DFT results

According to PBEsol (partly with r2SCAN force constants) + T-matrix and Boltzmann transport, Zr on In's site in ZnInGaO4 (space group R3m) (ordered model, charge +1, no free-carrier scattering, 1e20 defects/cm³, 300 K, relaxation-time approximation) (remark: the same calculation in r2SCAN missed its lab check on dopants that give free carriers; the defect's scattering is probably a little low; the change in the bonds probably reaches beyond the atoms calculated; the real, disordered material conducts heat much less well) has a mean free path below which phonons carry 50% of the heat of 180 nm.